First-principles data

Formula & Space group & Theory & Formation energy [eV per atom] \\
\hline
Al$_{3}$P$_{2}$As & Imm2, #44 & LDA & -0.6 \\
Al$_{7}$As$_{5}$Sb$_{2}$ & R3m, #160 & PET-OMat-S (machine-learned potential) & -0.4 \\
AgAl$_{4}$ & C2/m, #12 & HSE06 & 0.0 \\
Mo$_{2}$Pb$_{3}$Sb & Fmm2, #42 & PET-OMat-S (machine-learned potential) & 0.3 \\